First-principles data

formula & symmetry & system & theory & remark & result \\
\hline
initially unpassivated RuAl(110) with fluorine adsorbed to an areal density of 16.0 atoms/nm² & - & reaction 1/2 F2(g) → F(surface), 1.00 nm² cell & RPBE//r2SCAN+rVV10 & r2SCAN+rVV10 missed its lab check; a rebuilt layer, which a real surface needn't reach; r2SCAN+rVV10's magnetism here may be an artefact & avg. reaction energy, zero to current coverage -3.73 eV; average ΔE of reaction over the coverage range from 12.0 per nm² to the present coverage -3.64 eV \\
amorphous Si$_{3}$N$_{4}$ with 4.3×10¹⁴ cm⁻² NH$_{2}$ and 4.3×10¹⁴ cm⁻² NH & - & reaction [C2H3O2]* + HfCp(NMe2)3 → NMe2* + [C2H3O2]Hf(C5H5)(NMe2)2 (HfCp(NMe2)3 = (cyclopentadienyl)tris(dimethylamido)hafnium) at a full inhibitor layer of acetic acid (bound by AcOH + NH2* → C2H3O2* + NH3; 4.3 per nm²), less one molecule per cell,, 1.16 nm² cell, gas at 10 Pa & transition-state theory on HSE06-D3(BJ)//r2SCAN+rVV10 & not checked against measurements; from a constrained structure, not a true saddle; its edge-sharing tetrahedra may be unusually reactive; one patch of a glass that a learned potential made; the separated products may be too high; the slab has a lower form; with estimated vibrations & log10 of the net turnover frequency in s⁻¹ at 150 °C, neglecting competing reactions -16.0; log10 of the net turnover frequency in s⁻¹ at 250 °C, neglecting competing reactions -13.9; log10 of the net turnover frequency in s⁻¹ at 350 °C, neglecting competing reactions -12.5 \\
aqueous conversion of [In(C4H3O4)(OH)(H2O)4]⁺ (octahedral, singlet, ligand bound by 1 carboxyl O, protonated at carboxyl O) to [In(C4H3O4)(OH)(H2O)5]⁺ (pentagonal bipyramidal, singlet, ligand bound by 1 carboxyl O, protonated at carboxyl O) & - & balanced by liquid water; ligand, in any protonation state: maleate & ωB97M-V/SMD//B3LYP-D4 with 12 explicit outer waters and a learned potential's vibrations & not checked against measurements; unsure by about 10 kJ/mol & ΔG°(25 °C) 26.0 kJ mol⁻¹ \\
amorphous SiO2 with 2.1 OSiMe3 and 2.1 OH per nm² & - & etch step (*O)3Si(OSi(CH3)3) + HCl(g) → (*O)2SiCl(OSi(CH3)3) + *OH (HCl breaking the Si-O back bond), at the Si that starts bonded to O at 1.59, O at 1.61, O at 1.65 and O at 1.65 Å, whose 1.65 Å bond breaks, 1.45 nm² cell & r2SCAN+rVV10 & one patch of a glass that a learned potential made; one site of one small amorphous model; charges from the smooth valence density & QTAIM charge of the reacting O atom in the transition state -1.54 e; QTAIM charge of the reacting Si atom in the transition state 3.16 e; QTAIM charge of the reacting Cl atom in the transition state -0.72 e; QTAIM charge of the reacting H atom in the transition state 0.69 e \\
the reaction CH3C(C)CHC(CH3)CHO* → CH3C(C)CC(CH3)CHO* + H* on Ru(10-11) & - & - & optB88-vdW//rev-vdW-DF2 & the same calculation in rev-vdW-DF2 missed its lab check & reaction barrier measured from the adsorbed reactant 0.74 eV \\
bixbyite In2O3 & Ia-3 & interstitial H next to interstitial O, in its lowest form at each charge & DD-r2SCAN & the pair may not be bound; not checked against measurements & relaxation volume at charge +2, Fermi level at the top of the valence band 13.4 Å^3; defect relaxation volume in charge state +2 at E$_{F}$ = E$_{CBM}$ 24.8 Å^3 \\
oxygen vacancy with incorporated hydrogen near the interface of amorphous SiO$_{2}$ on amorphous InGaZnO$_{4}$, model 2 & - & 5.7 Å into the amorphous SiO2 from interface 2 & r2SCAN & one site in one model; the passivant doesn't stay bonded at the defect; binding against interstitial H probably comes from the glass's unlike sites, not an attraction; its depth differs with its charge; not checked against measurements & binding energy (positive if bound) relative to interstitial H 5.0 Å into the amorphous SiO$_{2}$, Fermi level at mid-gap of amorphous InGaZnO$_{4}$ 0.33 eV \\
the aqueous oxidation of the Si-Si bond of SiF3-SiH3 (a cluster model of silicon) by HO2⁻ & - & 3 further explicit waters, etchant at 1 mol/L, an alternative to the lowest path found, multistep oxidation & PBE0-D3(BJ)/SMD//B3LYP-D4 & this method missed its lab check & Δ‡G at 25 °C (greatest increase from the reactants or any preceding local minimum) 62.5 kJ mol⁻¹ \\